DFT results

monoclinic HfO2, W_Hf–Va_Hf center, charge -1, spin 1/2, about C1 symmetry, nucleus: Hf with 7 O at 2.04 to 2.24 Å, 2.22 Å from the atom with the most spin | DD-PBE0 on HSE06 geometries (remark: this charge is never the stable one) | integrated spin magnetization in the atom's Voronoi volume -0.009 electrons
bare Ru(10-10), ordered monolayer of the amine C6H7N (R-NH2 → RNH2*, R = phenyl) | optB88-vdW on rev-vdW-DF2 geometries (remark: not checked against measurements; a small difference, which magnifies errors; at one density or more, a ring has leant over, and binds through its carbons) | differential reaction energy per molecule from 3.49 to 4.36 molecules/nm² (negative = favorable) -0.7 eV
bixbyite In2O3, C_O–Ga_In center, charge +3, spin 1/2, on the In site with 6 O at a mean 2.19 Å, about C1 symmetry, nucleus: In with 5 O at 2.09 to 2.20 Å, with the most spin | HSE06 hybrid DFT (remark: probably depends on the cell's size; the isotropic part lacks core polarization) | isotropic part of the ¹¹⁵In hyperfine interaction 813 MHz | b(¹¹⁵In) (A∥ = a + 2b) 13.0 MHz
hydroxylated hexagonal La2O3(0001), with 10.0 OH per nm², C atom (bonded to H, N and C; one of 2 alike) of intact adsorbed pyridine, coverage 0.83 per nm² | r2SCAN on r2SCAN+rVV10 geometries (remark: one of several forms of this termination; the surface is metastable, as it has a lower form) | C Bader charge (ground state) 0.52 e
HfSiO4 (I41/amd), C on O's site next to a vacancy of O, in the lowest form on its migration path | DFT (PBEsol) (remark: a rival form or path lies close; not checked against measurements) | P_min (q = -2, EF at VBM), lowest principal value of the elastic dipole tensor Pij (P > 0 for expansion) 4.8 eV | second-largest principal value of the elastic dipole tensor Pij at q = -2 with the Fermi level at the valence band edge (positive sign for expansion) 6.6 eV | largest principal value of the elastic dipole tensor in charge state -2 with the Fermi level at the VBM (positive for lattice expansion) 8.5 eV
hydroxylated α-cristobalite SiO2(101) (single silanols, 4.9 OH/nm²), loss peak (mostly the O-H stretch of hydrogen-bonded OH bonded to Si) in the infrared difference spectrum (after less before, reacting groups only, field normal to the surface, 20 cm-1 line width) of the step O-Ru(C5H5)* + H2O → O-Ru(OH)* + CpH (earlier: RuCp2 binds at O-H and loses Cp as CpH), computational cell 1.6 nm² in area | r2SCAN+rVV10 (remark: not checked against measurements; the product may have lower forms) | IIR lost per cell (one line of equal height) 17 km/mol
the reaction SiHCl3* → SiHCl2* + Cl* on Ni/Si-terminated NiSi(111) precovered with 1.9 acac per nm², 1.54 nm² cell, acac: acetylacetonate | r2SCAN+rVV10//rev-vdW-DF2 (remark: not checked against measurements) | reaction energy with each species adsorbed separately -1.33 eV
amorphous gallium zinc oxide with an atomic Ga:Zn ratio of 1:2, Ga atom (bonded to 4 O; to 5 O without the defect; 3.92 Å from the defect) at an O vacancy (charge +2; the missing O was bonded to 1 Ga and 2 Zn; nearest metals Zn at 1.9 Å, Ga at 2.2 Å, Zn at 2.6 Å, Ga at 3.2 Å and Ga at 3.9 Å) | r2SCAN meta-GGA (remark: not checked against measurements; a learned potential made the glass; includes a lasting rearrangement of the glass; without the cell's charged background, about 0.2 eV higher per unit of positive charge; with the core hole its sign may differ) | initial-state ΔBE(Ga 1s) vs. the Ga mean in the defect-free film -0.08 eV | initial-state Ga 1s core-level shift (CLS) from the same atom's binding energy in the pristine structure -0.36 eV
pristine (111) facet of Ni, ordered monolayer of the phosphonic acid C12H27O3P (R-PO(OH)2 → RPO3H* + ½ H2, R = dodecyl), molecular coverage 3.85 nm⁻², 1 per periodic cell | optB88-vdW on rev-vdW-DF2 geometries (remark: this kind of calculation missed its lab check; such changes were mostly too negative; noisy by about 0.05 eV) | ΔWF upon coating -1.10 eV
cubic diamond (C), Na_C, charge -1, spin 1, about C2v symmetry, nucleus: C with 4 C at 1.52 to 1.55 Å, 2.24 Å from the atom with the most spin, mean of 2 alike | HSE06 hybrid DFT | ¹³C hyperfine A-tensor eigenvalue closest to zero 19.5 MHz | A(¹³C) principal value (second largest in magnitude) 19.7 MHz | principal ¹³C hyperfine coupling constant of largest magnitude 27.0 MHz | core spin-polarisation contribution to the ¹³C Fermi contact term -2.01 MHz
polar orthorhombic (Pca21) Hf0.5Zr0.5O2 with Sr on 3.12% of the cation sites and compensating vacancies on 1.56% of the O sites, clamped to the polar phase's (111) plane at +3% biaxial strain, in its own lowest orientation, one quasi-random Zr16Hf15SrO63 cell | HSE06 on r2SCAN+rVV10 geometries (remark: not checked against measurements) | highest occupied state relative to that of the polar Pca2_1 film (anion alignment) 0.00 eV | conduction-band-minimum shift from the polar Pca21 film's value, anion-aligned 0.00 eV
amorphous Al3O3N, reaction Al-N + H2 → Al-H + H-N of one molecule with one Al-N bond, lowest found in a search over such bonds | r2SCAN on r2SCAN+rVV10 geometries (remark: the same calculation in r2SCAN+rVV10 missed its lab check on reaction energies; a learned potential made the glass; the search is unsure in glasses with a metal) | E(product) − E(empty glass) − E(free molecule) 0.11 eV
alpha-Al2O3 (R-3c), Ru_i, charge +3, spin 1/2, about C1 symmetry, nucleus: O with 3 Al at 1.86 to 2.08 Å and 1 Ru at 1.93 Å, 1.93 Å from the atom with the most spin | DD-PBE0 on HSE06 geometries | isotropic hyperfine parameter a for ¹⁷O -1.62 MHz | ¹⁷O dipolar hyperfine coupling T (A∥ = a_iso + 2T) -7.27 MHz | ¹⁷O quadrupolar coupling constant CQ 4.23 MHz | integrated spin magnetization in the atom's Voronoi volume 0.037 electrons
the reaction SiH2Cl2* → SiHCl2* + H* on Si-terminated NbSi2(10-12) precovered with 7.8 CH3O per nm², 1.53 nm² cell | r2SCAN+rVV10//rev-vdW-DF2 (remark: the same calculation in rev-vdW-DF2 missed its lab check on clean surfaces' barriers; the surface itself rearranges; the saddle has no imaginary mode on a rigid slab; the layer rearranges into a higher form than its reference, and a lower one may exist) | ETS − E(separately adsorbed products) 0.79 eV
additional silver atom in the amorphous Ru50Ti50 matrix, inserted into the largest voids, then relaxed, average over sites | PBEsol on r2SCAN geometries (remark: the same calculation in r2SCAN missed its lab check; a learned potential made the glass; a lower path may be missing; the glass settled further at some sites; other atoms move most in some hops; single hops understate the barrier to diffusion) | lowest hopping barrier (single jump) 1.26 eV
wurtzite AlN (P63mc), Ti on Al's site, net spin 1 μB at charge 0 and 2 μB at charge -1 | DD-r2SCAN + one-dimensional multiphonon theory with HSE06 coupling (remark: such values missed their lab check badly, and real capture can be far faster) | σn (direct multiphonon, 300 K, q = 0) 2.8e-17 cm²